First-principles data

| Compound | Symmetry | Case | Theory | Remark | Result |
|---|---|---|---|---|---|
| Mo2Zn9Al3 | No. 164 | neutral aluminum-on-zinc antisite (AlZn) (next to 2 Al, 2 Mo and 6 Zn), 42-atom simulation cell | r²SCAN | - | average DOS within approximately ±0.4 eV of the Fermi level 0.278 states/eV per atom |
| ordered GaAl0.5In0.5Se3 | No. 8 | - | TM | doubtful | directionally averaged hole effective mass (harmonic mean) 0.666 mₑ |
| SrCaSb | No. 139 | lead dopant on an antimony site (PbSb), 1 of 10 replaced | r²SCAN | - | calculated largest Eg near the Fermi energy 0.214 eV; calculated HOMO-LUMO gap 0.000 eV |
| CaPdAlSi2 | I-4m2 | (100) surface, 4.1 Å film | HSE06 | - | average DOS within approximately ±0.2 eV of the Fermi level 0.170 states/eV per atom |
| Hf4In2BN | No. 164 | - | HISS | - | average DOS within approximately ±0.2 eV of the Fermi level 0.273 states/eV per atom |
| BaPt2CuGa4 | No. 166 | (10-10) surface plane, t_film = 3.7 Å | PBEsol | - | work function φ 4.0 eV |
| La3B2N4 | Immm | O substituting for N, 1 in 16 | r²SCAN | - | average DOS within approximately ±0.4 eV of the Fermi level 0.137 states/eV per atom |
| A15 Nb3Ir | - | lead dopant on a niobium site (PbNb), 1 of 24 replaced | r²SCAN | - | length of lattice vector a 5.163 Å; ⟨d⟩ from the doped site to its 14 NNs 3.042 Å; atomic volume change ΔΩ/Ω0 0.737 % |